According to DFT (r2SCAN), AgCoPd2 [R3m] has a ΔH_f of 0.04 eV/atom.
At the DFT (r2SCAN) level, NiRhIr2 [I-4m2] shows a ΔH_f of -0.01 eV/atom.
According to DFT (r2SCAN), PdYZn4 [Cmcm] has a ΔH_f of -0.40 eV/atom.
At the r2SCAN+rVV10 level, CsS3U [Pm-3m] shows a ΔH_f of -1.67 eV/atom.
At the DFT (r2SCAN) level, AsLa5Pd2 [I4/mcm] shows a ΔH_f of -0.80 eV/atom.
According to DFT (r2SCAN), O12Sc6Te [R-3] has a ΔH_f of -3.33 eV/atom.
According to DFT (r2SCAN), CoPd5 [Cmmm] has a ΔH_f of -0.02 eV/atom.
According to DFT (r2SCAN), N2NpO2Sr2 [I4/mmm] has a ΔH_f of -2.25 eV/atom.
According to DFT (r2SCAN), Au2Ga3La [P6/mmm] has a ΔH_f of -0.57 eV/atom.
At the DFT (r2SCAN) level, AlCuLaNi [R3m] shows a ΔH_f of -0.42 eV/atom.
At the DFT (r2SCAN) level, BaGa2MgZn [I-4m2] shows a ΔH_f of -0.38 eV/atom.
According to DFT (r2SCAN), Mn3S8Ta2 [Pbam] has a ΔH_f of -1.02 eV/atom.
At the r2SCAN+rVV10 level, Cl8La2Rb [Cmmm] shows a ΔH_f of -2.48 eV/atom.
According to r2SCAN+rVV10, Tl2HfI6 [R-3] has a ΔH_f of -0.91 eV/atom.
According to r2SCAN+rVV10, AgBa3NbS6 [R-3c] has a ΔH_f of -1.74 eV/atom.
According to r2SCAN+rVV10, C12H14CuF3O2 [P-1] has a ΔH_f of -0.34 eV/atom.
According to DFT (r2SCAN), Ag6InGa2 [P-1] has a ΔH_f of 0.01 eV/atom.
According to DFT (r2SCAN), GaHfIr2 [P4/mmm] has a ΔH_f of -0.82 eV/atom.
According to DFT (r2SCAN), AlCmO3 [R-3c] has a ΔH_f of -3.47 eV/atom.
At the DFT (r2SCAN) level, NiZnGa4 [P4/mcc] shows a ΔH_f of -0.10 eV/atom.
At the r2SCAN+rVV10 level, Sr4As2O [P21/m] shows a ΔH_f of -1.76 eV/atom.
According to DFT (r2SCAN), BiNaO8S2 [P21/m] has a ΔH_f of -1.64 eV/atom.
According to DFT (r2SCAN), As6BaPd4 [C2/c] has a ΔH_f of -0.60 eV/atom.
According to DFT (r2SCAN), Cr2PuS6Tl3 [C2/m] has a ΔH_f of -1.03 eV/atom.
According to DFT (r2SCAN), O6Sr3Tc [P21/c] has a ΔH_f of -2.57 eV/atom.
At the DFT (r2SCAN) level, CoRh6Ga [C2/m] shows a ΔH_f of -0.17 eV/atom.
At the DFT (r2SCAN) level, Fe2IrMn [I4/mmm] shows a ΔH_f of -0.16 eV/atom.
According to DFT (r2SCAN), Pd5Sb [C2/m] has a ΔH_f of -0.30 eV/atom.
At the r2SCAN+rVV10 level, Pu2HCl8 [P-1] shows a ΔH_f of -1.98 eV/atom.
At the r2SCAN+rVV10 level, Ba5Cd2FSb5 [Cmcm] shows a ΔH_f of -1.45 eV/atom.
At the r2SCAN+rVV10 level, CoIn2LaTe [P4/mmm] shows a ΔH_f of -0.65 eV/atom.
According to DFT (r2SCAN), C4Ca2Co [Ibam] has a ΔH_f of -0.10 eV/atom.